DFT results

brannerite-type CoV2O6
functional: PBEsol+DMFT at 600 K
relative DMFT spectral weight of the magnetic ions at the poorer gap edge (taken as 0 for no gap or a gap set by a wide band): 3 %

Ca2FePdO6 (P2_1/c), double counting: following, kelvin: 600
functional: r²SCAN+DMFT at 600 K
relative DMFT spectral weight of the magnetic ions at the poorer gap edge (taken as 0 for no gap or a gap set by a wide band): 0.00 %

Nb6Sn5 (Immm)
functional: PBEsol+DMFT at 600 K with a fixed double counting
relative DMFT spectral weight of the magnetic ions at the poorer gap edge (taken as 0 for no gap or a gap set by a wide band): 0.00 %

Sc2IrO6 (P4_2/mnm)
functional: r²SCAN+DMFT at 600 K
relative DMFT spectral weight of the magnetic ions at the poorer gap edge (taken as 0 for no gap or a gap set by a wide band): 0.00 %